Simulation summary

compound; symmetry; method; result
Mn2 O6 Te1; Pbcm; r2SCAN+U; "hole mass (along c) 1.8 m_e; hole mass (along a) 3.0 m_e; hole mass (along b) 4.8 m_e"
Co1 Pd1 Sc1 Sn1; F-43m; DFT (r2SCAN); "plasma frequency 3.04 eV; rms Fermi velocity 3.94 ×10⁵ m/s; resistivity times mean free path 22.1 ×10⁻¹⁶ Ω m²"
Ga5 Ir1 Sc3; Amm2; DFT (r2SCAN); resistivity times mean free path along worst axis 54.2 ×10⁻¹⁶ Ω m²
Fe1 Se4 Ta2; C2/m; DFT (r2SCAN); states at Fermi level with spin-orbit coupling 0.26 per eV per atom
C13H17NOS; P-1; r2SCAN+rVV10; mean electron effective mass 3.30 electron masses
ramanite-(Rb) (RbB5O6(OH)4·2H2O); -; r2SCAN+rVV10; "hole mass (along a) 15 m_e; hole mass (along b) 20 m_e; hole mass (along c) 20 m_e"
Sc2 Zn1 Zr1; P4/mmm; DFT (r2SCAN); "quadrupole coupling size (Zr) 0.213 MHz; highest NQR line (Zr) 0.064 MHz; field gradient Vzz (Zn) -1.93 ×10²¹ V/m²; field gradient's asymmetry (Zn) 0.00; quadrupole coupling size (Zn) 5.69 MHz; highest NQR line (Zn) 1.71 MHz"
P6 Y5 Zr1; C2/m; DFT (r2SCAN); "mean Bader charge (Y) 1.83 e; mean Bader charge (Zr) 1.90 e; mean Bader charge (P) -1.84 e"
Ga1 Pd1 Yb1; Pnma; DFT (r2SCAN); bulk modulus 88 GPa
ordered Mg0.5Zn2.5Au2; C2/m; DFT (r2SCAN); states at the Fermi level 0.23 per eV per atom
USbTe; P4/nmm; r2SCAN+rVV10; mean interband ε2 from 800 to 2500 nm 18
Ag1 Fe1 O2; C2/c; r2SCAN+U; distance to the next valence band of its spin 0.31 eV
Mg4In5Bi; Pmmm; DFT (r2SCAN); "electrons per atom (filled shells, Bi 6p) 3.0; band centre from the Fermi level (filled shells, Bi 6p) -3.24 eV"
LaNi2Au3; Imm2; DFT (r2SCAN); "mean Bader charge (La) 1.61 e; mean Bader charge (Ni) -0.01 e; mean Bader charge (Au) -0.53 e"
In3 Mg3 Pd2 Ru1; P-62m; DFT (r2SCAN); "quadrupole coupling size (Ru) 7.52 MHz; highest NQR line (Ru) 2.26 MHz; field gradient Vzz (Pd) 0.64 ×10²¹ V/m²; field gradient's asymmetry (Pd) 0.00; quadrupole coupling size (Pd) 10.1 MHz; highest NQR line (Pd) 3.04 MHz"
tetragonal Fe2B; I4/mcm; DFT (r2SCAN); "field gradient Vzz (Fe) 2.59 ×10²¹ V/m²; field gradient's asymmetry (Fe) 0.07; field gradient Vzz (B) 0.92 ×10²¹ V/m²; field gradient's asymmetry (B) 0.00; quadrupole coupling size (B) 0.903 MHz; highest NQR line (B) 0.451 MHz"
Sc2Pd9Te; P4/mmm; DFT (r2SCAN); "unscreened plasma energy of free electrons 3.08 eV; least unscreened plasma energy over polarisations 2.03 eV; sunlight absorbed by an opaque piece 44 %; daylight through a 10 nm film 16 %; width of hyperbolic range 0.00 eV; mean interband ε2 from 800 to 2500 nm 33"
ZrMn2Ga4; I4/mmm; DFT (r2SCAN); "nearest neighbours (Ga–Ga) 2.52 Å; nearest neighbours (Mn–Mn) 2.60 Å; nearest neighbours (Zr–Ga) 2.78 Å"
C2 Mo1 Ti1; R3m; DFT (r2SCAN); "elastic constant (C11) 581 GPa; elastic constant (C12) 159 GPa; elastic constant (C13) 157 GPa; elastic constant (C33) 688 GPa; elastic constant (C44) 214 GPa; elastic constant (C14) -5.4 GPa"
Mn3 Nb2 Pt1; R-3m; DFT (r2SCAN); sizes of spin moments (with spin-orbit coupling, Mn) 3.22 μB
O4 Sr1 Te1; P2/c; r2SCAN with spin–orbit coupling; r2SCAN gap with the coupling 2.63 eV
Ac1 Pt1 Sn2; Cmcm; DFT (r2SCAN); "colour CIELAB (L*) 75; colour CIELAB (a*) 0.00; colour CIELAB (b*) 1; colour CIELAB (C*) 1"
Ca7 Mn5 O22 Sr1 Ti3; P1; r2SCAN+U; mean electron effective mass 0.95 electron masses
Bi2 In1 Pd7 Sb2; C2/m; DFT (r2SCAN); states at Fermi level with spin-orbit coupling 0.36 per eV per atom